PdS2Br6 (P-1), on the lattice of PdSe2Br6 / LDA / mean electron mass: 1.58 m_e
copper gold sulfide (Cu3AuS2) (R32, rhombohedral) / SG4 / static permittivity: 18.9
Pt2Ni2CuRu3 (I4mm) / SevenNet-0 (machine-learned potential) / volume: 13.3 Å³/atom
Lu3SbO3 (C2/m, monoclinic) / r2SCAN-L / calculated smallest direct gap: 1.082 eV